Computed values

compound & symmetry & system & theory & remark & result & measured \\
\hline
β-moly disilicide(0001) surface & P6$_2$22 & 6.6 Å film & PW91 & doubtful: it includes the strain energy of another functional's geometry & γ$_{surf}$ 1.99 J/m² & - \\
scandium indium nitride Sc$_4$In$_3$N$_7$ & Cm & neutral vacancy on the scandium sublattice (site 3 of 4), 42-atom cell & DFT (PBEsol) & - & net spin magnetic moment per cell 1.01 μ_B; largest atomic spin magnetic moment 0.181 μ_B & - \\
Li$_4$PbSe$_2$I$_2$ & P4/mmm & antimony incorporated on the selenium sublattice, 12.5% Sb & DFT (PBE) & - & net spin magnetic moment per cell 1 μ_B; largest atomic spin magnetic moment 0.415 μ_B & - \\
Ga$_4$Al$_2$N$_4$SbP & Cm & - & MACE-MPA-0 (machine-learned potential) & - & E$_f$ -0.39 eV per atom & - \\
Pt-Sn compound PtSn$_4$ & Ccce & (110) slab, 8.3 Å film & DFT-LDA & - & ⟨d$_{NN}$⟩ 2.673 Å; extent of the slab's atomic coordinates along the surface normal 7.320 Å; shortest interatomic distance 2.649 Å & - \\
HfSnSe4 & C2/m & sheet, 1 layer & DFT-LDA & - & electron work function 6.02 eV & - \\
ordered Cd$_{0.25}$Zn$_{0.75}$O & P3m1 & - & DFT (PBE) & - & lattice parameter along the a axis 3.348 Å; c 11.01 Å; mass density 5.788 g/cm^3; ⟨d$_{NN}$⟩ 2.013 Å; shortest interatomic distance 1.971 Å & - \\
Zr-Al compound Zr$_3$Al & Pm$\bar{3}$m & - & DFT (PBEsol) & - & N(E) within ~0.2 eV of E$_F$ 0.724 states/eV per atom; mean magnitude of the group velocity on the Fermi surface 3.362 10⁵ m/s & - \\
Si$_2$CGe(100) surface & Pmn2$_1$ & 8.4 Å film & DFT (PBE) & - & ⟨d$_{NN}$⟩ 2.003 Å; extent of the slab's atomic coordinates along the surface normal 8.174 Å; shortest interatomic distance 1.788 Å & - \\
GeSi3O8 & C2 & neutral Si vacancy (site 2 of 2), 24-atom cell & DFT (PBE) & - & average outward breathing displacement of the defect's nearest neighbours -0.193 Å; largest atomic shift in the host crystal 0.819 Å & - \\
rocksalt magnesia(110) surface & - & 8.9 Å film & PBE0@PBE & - & calculated lowest direct band-gap energy E$_{dir}$ 4.393 eV & bulk MgO (Fm-3m): band gap 7.83 eV \\
Ti-W compound TiW$_4$ & R$\bar{3}$m & (0001) slab, 9.2 Å film & EAM (force field) & - & γ$_{surf}$ 3.30 J/m² & - \\
Cd$_4$SeS$_2$Te & Pm & - & Stillinger-Weber (force field) & - & compression modulus 54 GPa & - \\
Ti$_2$Mo$_2$CN$_3$(100) surface & Imm2 & 7.2 Å film & DFT (PBEsol) & - & N(E) within ~0.2 eV of E$_F$ 0.519 states/eV per atom & - \\
Remeika phase La$_3$Co$_4$Sn$_{13}$ & - & neutral tin-on-cobalt antisite, 40-atom cell, from the pure elements & DFT (PBE) & doubtful: it includes the strain energy of another functional's geometry & defect formation energy 3.31 eV & - \\
cobalt boride Co$_{23}$B$_6$ & Fm$\bar{3}$m & neutral vacancy on the boron sublattice, 29-atom cell, Co-rich & DFT (PBE) & - & defect formation energy 1.01 eV & - \\